First-principles data

Within rev-vdW-DF2, bond scission in adsorbed C2H4 to give 2 CH2* on Mo(110) is found to have a C–C distance at the transition state (breaking bond) of 2.14 Å, a rigid-slab imaginary frequency at the first-order saddle point, given as a positive number of 451 1/cm, a net QTAIM charge on the adsorbate in the transition state of -1.09 e and a ZPE correction to the forward barrier of -0.10 eV.
Within DFT-r2SCAN, Ni2NbAl [Fm-3m] (remark: not checked against measurements; the lattice has imaginary phonons at 295 K in one or more functionals) is found to have a PDOS_Al-s(EF)/ΣPDOS(EF) of 1 %, an Al p contribution to the projected density of states at the Fermi level of 10 %, a PDOS_Nb-s(EF)/ΣPDOS(EF) of 1 %, a Nb d contribution to the projected density of states at the Fermi level of 33 %, a PDOS_Ni-s(EF)/ΣPDOS(EF) of 2 % and a Ni p contribution to the projected density of states at the Fermi level of 2 %.
The reaction O-H* + MoO2Cl2 → O-MoO2Cl* + HCl at a full inhibitor layer of trimethoxy(propyl)silane (bound by Si(nPr)(OMe)3 + H* → SiC5H13O2* + CH4O; 2.8 per nm²), less one molecule per cell, on amorphous SiO2 with 4.1 OH per nm² (1.45 nm² cell, gas at 10 Pa) was studied in transition-state theory on ωB97M-V//r2SCAN+rVV10 (remark: not checked against measurements; one patch of a glass that a learned potential made; the slab has a lower form; with estimated vibrations), where its log₁₀ of the net reaction rate per surface site (s⁻¹) at 250 °C, side reactions ignored equals -0.7, its log₁₀ of the net reaction rate per surface site (s⁻¹) at 400 °C, side reactions ignored equals -0.7 and its log₁₀ of the net reaction rate per surface site (s⁻¹) at 550 °C, side reactions ignored equals -0.6.
Within DFT-r2SCAN, the Ti_Cu–S_Cu defect pair in Cu [Fm-3m] (108-site supercell, 3.35 Å apart, on lattice sites 3.57 Å apart, sharing 4 host neighbours) (remark: this method missed its lab check on indium's pairs in Cu and Ag) is found to have a binding energy of the complex (positive if association is favoured) of -0.147 eV.
Within PBEsol on HSE06 geometries, the F–F complex (F_O–F_i) in InGaZnO4 [P2/m] (Ga and Zn ordered in rows, charge +2, spin 1, on the O site with 2 Ga and 2 Zn at a mean 1.99 Å, about C1 symmetry, nucleus: Ga with 5 O at 1.87 to 2.07 Å, 1.94 Å from the atom with the most spin) (remark: the defect's images may have set the spin's place; the isotropic part lacks core polarization) is found to have an A_iso(⁶⁹Ga) of -25.5 MHz and an anisotropic part (A∥ − a_iso)/2 of the ⁶⁹Ga hyperfine interaction of 0.25 MHz.
Within r2SCAN+rVV10, the etch step *TaO + *Cl → TaOCl(g) (the Ta is an adatom, and takes Cl from the terrace) on Ta(110) with 3.3×10¹⁴ cm⁻² Cl adsorbed on the terrace (1.23 nm² cell) is found to have a zero-point correction to the activation barrier of -0.02 eV.
a wurtzite Al0.67Sc0.33N(0001) film sandwiched between two Al(111) electrodes under short-circuit boundary conditions (16 cation planes thick, ordered alloy with zigzag chains of the rarer cation, fcc Al strained to fit the film, abrupt single-domain model, planes counted from the interface that the polarization points away from) was studied in r2SCAN+rVV10 (remark: not checked against measurements; an electrode reconstructed), where its average atoms-in-molecules (AIM) charge per cation in cation layer 1 equals 2.22 e, its average atoms-in-molecules (AIM) charge per cation in cation layer 2 equals 2.23 e, its average atoms-in-molecules (AIM) charge per cation in cation layer 3 equals 2.23 e, its average atoms-in-molecules (AIM) charge per cation in cation layer 4 equals 2.23 e, its average atoms-in-molecules (AIM) charge per cation in cation layer 5 equals 2.23 e and its average atoms-in-molecules (AIM) charge per cation in cation layer 6 equals 2.23 e.
Within CCSD(T) with measured sublimation enthalpies and rev-vdW-DF2's formation energy of the solid, the reaction 1/2 [RhCl(CO)2]2(g) + 1/2 [AlCl3]2(g) + 2 H2(g) → RhAl(s) + 2 CO(g) + 4 HCl(g) is found to have a change in enthalpy on reaction, ΔH, at 298 K of 2.52 eV.
a regular C-C bond with added 2 F near the interface of SiO2 on the polar faces of 4H-SiC (model 4) (1.1 Å into the 4H-SiC from interface 1, the Si face, (0001), of 4H-SiC against SiO2) was studied in HISS (remark: one site in one model; the passivant doesn't stay bonded at the defect; the defect moves or rebonds away from this site; the same calculation in HSE06 missed its lab check), where its trap energy ET − EV for the +2/+1 transition, with EV of 4H-SiC equals 0.34 eV, its trap energy ET − EV for the +1/0 transition, with EV of 4H-SiC equals 0.45 eV and its trap energy ET − EV for the 0/-2 transition, with EV of 4H-SiC equals 2.21 eV.
Within PBE0-D3(BJ)//ωB97X-D3(BJ), gaseous GaH2(NHMe) (name: dihydrido(methylamido)gallium) (remark: not checked against measurements; the ion is at best metastable) is found to have an adiabatic electron affinity of -0.07 eV and a vertical electron detachment energy of the anion of 0.66 eV.
Within ωB97M-V/SMD//B3LYP-D4, the aqueous cleavage of the Si-O bond of Si(OSiH3)2(OH)-OSiH3 (a cluster model of SiO2) by NH2OH (by its O) (3 further explicit waters, etchant at 1 mol/L, associative path) (remark: this method missed its lab check) is found to have an activation free energy at 25 °C (largest rise from the reactants or any earlier minimum) of 88.7 kJ/mol, a log10 of the reaction rate per bond in 1/s from the Eyring equation at 25 °C with 1 M etchant of -2.7 and a log_10 of the per-bond second-order Eyring rate constant (M⁻¹ s⁻¹) at 25 °C in the dilute limit of -2.7.
the aqueous reaction H2O + GeH2(OH)(GeH3) → GeH4 + GeH2(OH)2 (undissociated molecules at 1 mol/L in pure water, no explicit solvent) was studied in ωB97M-V/C-PCM//B3LYP-D4 (remark: checked against only a few measurements), where its ΔG at 25 °C equals -21.2 kJ/mol.
Within optB88-vdW//r2SCAN+rVV10, tricarbonyl(trimethylenemethane)ruthenium adsorbed on a full inhibitor layer of 3-hexyne (bound by hexyne + H* → C6H11*; 2.5 per nm²) on a-HfO2 slab with 6.7 surface OH per nm² (1.19 nm² cell) (remark: not checked against measurements; one patch of a glass that a learned potential made) is found to have an energy change on adsorption of the intact molecule (negative if bound) of -0.79 eV.
Within optB88-vdW//rev-vdW-DF2, CF2O on Ru(0001) (remark: the same calculation in rev-vdW-DF2 missed its lab check on binding energies; some starts fell apart, so it may be short-lived) is found to have a harmonic-oscillator adsorption free energy at 10 Pa, 200 °C of 0.35 eV, a harmonic-oscillator adsorption free energy at 10 Pa, 300 °C of 0.61 eV and a harmonic-oscillator adsorption free energy at 10 Pa, 400 °C of 0.87 eV.
Within harmonic transition-state theory on RPBE//rev-vdW-DF2, the CH3NH* → CH2NH* + H* step on the Al-terminated γ-TiAl(110) slab is found to have a 200 °C forward rate constant, log10(k/s⁻¹) of -3.8, a 300 °C forward rate constant, log10(k/s⁻¹) of -0.9, a 400 °C forward rate constant, log10(k/s⁻¹) of 1.1 and a log10 kb (s⁻¹ per site, unit coverages) at 300 °C of 4.9.
the reaction Ir(EtCp)(chd)(g) + 26 H2O(g) → Ir(s) + 13 CO2(g) + 69/2 H2(g) (chd: 1,3-cyclohexadiene) was studied in RPBE//rev-vdW-DF2 (remark: this method missed its lab check, putting depositions too far uphill), where its electronic energy of reaction equals 10.37 eV, its reaction free energy at 200 °C with each gas at 1 bar equals -6.24 eV, its reaction free energy at 300 °C with each gas at 1 bar equals -8.43 eV and its reaction free energy at 400 °C with each gas at 1 bar equals -10.72 eV.
H at an interstitial site in amorphous In-Zn oxide (In:Zn = 5:1 at. ratio) was studied in DFT-r2SCAN (remark: a learned potential made the glass; not checked against measurements; the RPA puts such levels lower in energy; some of its traps are shallow in r2SCAN, and may ionise in a larger cell), where its standard deviation of the (+1/-1) charge transition level over sites equals 0.22 eV and its transition energy E(+1/-1), standard deviation over sites, after any downhill jump in each charge state equals 0.21 eV.
Within rev-vdW-DF2, CH3C(CH2)CH2 adsorbed on the Al-terminated RuAl(100) surface is found to have a sum of net atomic Bader charges over the adsorbate of -0.87 e, a ΔΦ_ads at an area of 1.07 nm² per adsorbate of -0.17 eV and a highest-frequency harmonic mode of the adsorbate of 3070 1/cm.
Within r2SCAN molecular dynamics, the recoil ejection of SiCl from the surface of dimerized Si(100) (2×1) with a single Cl chemisorbed on every dimer atom (kick along the outward normal to the group SiCl as a whole, which has 3 Si-Si bonds to the surface and whose Si lies 1.94 Å below the highest atom, 1.18 nm² cell at 0 K, one trajectory after a recoil of 9.525 eV) is found to have a normal kinetic energy of SiCl at 120.16 fs of 0.83 eV and a normal kinetic energy of SiCl at 153.35 fs of 0.59 eV.
Within r2SCAN-D4/SMD//B3LYP-D4, the aqueous cleavage of the Si-N bond of Si(OH)2-NH in the ring Si(OH)2NH(SiH2NH)2 (a cluster model of silicon nitride) by HF with H3O⁺ (3 further explicit waters, etchant at 1 mol/L, its parts already together, associative path) (remark: this method missed its lab check; ωB97M-V's Si-N barriers are far below those from measured etch rates) is found to have an activation free energy at 25 °C (largest rise from the reactants or any earlier minimum) of 22.7 kJ/mol and a base-10 logarithm of the per-bond Eyring rate in s⁻¹ at 25 °C and a pre-associated etchant concentration of 1 mol L⁻¹ of 8.8.
Within scalar-relativistic LDA, an isolated pair of neutral Ga and W atoms (lowest electronic state found, relative to the separate atoms) (remark: not checked against measurements) is found to have a potential energy of interaction with the atoms 0.8 Å apart of 449.3 eV and a potential energy of interaction with the atoms 0.9 Å apart of 270.3 eV.
Within DFT (LDA), the RP-type layered perovskite Ba3Zr2O7 (stress-free, space group Cmcm, the ideal Ruddlesden-Popper cell's axes a ≤ b) (remark: not checked against measurements; functionals give different space groups) is found to have a mean interoctahedral B–X–B bond angle of 174.4 deg and a max. cell-angle deviation from 90° of 0.2 deg.
wurtzite Al0.67Sc0.33N with substitutional Mg (2.08% of cations) and substitutional O (2.08% of anions) (stress-free, one quasi-random Al31Sc16MgN47O cell) was studied in DFT (LDA) (remark: the same calculation in r2SCAN+rVV10 missed its lab check), where its piezoelectric coupling coefficient kt^2 equals 29.6 %.
P on Si's site next to interstitial O in β-Si3N4 [P63/m] (charge 0, spin 1/2, about Cs symmetry, nucleus: Si with 4 N at 1.73 to 1.74 Å, 3.35 Å from the atom with the most spin, mean of 2 alike) was studied in DFT-HSE06 (remark: the isotropic part lacks core polarization), where its isotropic part of the ²⁹Si hyperfine tensor equals 2.46 MHz and its anisotropic HF interaction constant b for ²⁹Si (defined by A∥ = a + 2b) equals -0.60 MHz.